Simulation summary

1. ordered Hf0.5Ti0.5SnS4 (space group No. 156): mBEEF (remark: doubtful: it includes the strain energy of another functional's geometry) formation energy per atom -0.97 eV atom⁻¹
2. niobium diphosphide (NbP2) (space group No. 12), under biaxial strain of +2% in the (001) plane: r2SCAN+D3(BJ)-ATM calculated energy gap 0.00 eV